Computed values

Ir₁₀Pt₂Au₁₆Be₁₀Cd₂Al₅ (space group I4/m, no. 87) by r2SCAN meta-GGA -> density 15.53 g cm⁻³, energy above the convex hull of competing phases 31 meV/atom, E_coh 4.83 eV atom⁻¹, DOS at the Fermi level 0.20 per eV per atom